First-principles data

According to GGA-PBEsol, Ga2InN3 (P3m1, trigonal) has a cell length a of 3.293 Å and a lattice parameter c of 16.22 Å.

According to GGA-PBE, the (001) face of BCoW (Pnma, orthorhombic) (6.6 Å film) has a density of electronic states g(E) within roughly 0.2 eV on either side of the Fermi level of 0.873 states/eV per atom.

According to GGA-PBE, the (100) face of AsCuSiZr (P4/nmm, tetragonal) (5.5 Å film) has a density of electronic states g(E) within roughly 0.2 eV on either side of the Fermi level of 0.646 states/eV per atom.

At the GGA-PBEsol level, the (100) face of GeLaPt2Si (P4/nmm, tetragonal) (6.5 Å film) (remark: doubtful: it includes the strain energy of another functional's geometry) shows an E_surf of 1.41 J m-2.

According to PBE0@PBE, AlAsGa2P2 (P3m1, trigonal) has a calculated band-gap energy of 2.61 eV.

According to GGA-PBEsol, KS2Y (R-3m, rhombohedral) has a calculated lowest direct band-gap energy E_dir of 2.945 eV.

According to GGA-PBEsol, the (0001) surface of Ir3Pt (P63/mmc) (6.7 Å film) has a density of electronic states g(E) within roughly 0.2 eV on either side of the Fermi level of 1.594 states/eV per atom.

According to DFT-LDA, a neutral missing sulfur atom (v_S) in a sheet of S2W (36-atom cell) has an ionization energy of 6.03 eV.

At the GGA-PBEsol level, a neutral tin-on-magnesium antisite defect (Sn_Mg) in a sheet of Br6Mg2Sn (27-atom cell) shows an ionization energy of 6.31 eV.

According to GGA-PBEsol, the (10-10) surface of WN (P63mc) (7.5 Å film) has a ⟨dNN⟩ of 1.972 Å, a slab thickness between the outermost nuclei of 5.924 Å and a minimum nearest-neighbour distance of 1.918 Å.

At the EAM (force field) level, CoFeNi (Imm2, orthorhombic) shows a lowest zone-center optical phonon frequency (negative if imaginary) of 154.7 cm^-1.

According to GGA-PBE, a rhenium atom occupying a molybdenum lattice site (Re_Mo) in MoS3SeW (P3m1, trigonal) (1 in 4) (remark: doubtful) has a calculated width of the largest electronic gap close to EF of 0.377 eV.